DFT results

hexagonal LuNaO₂ [#194], pressure: 4 GPa / HSE06+BSE / 589 nm refractive index with excitonic contributions included 1.997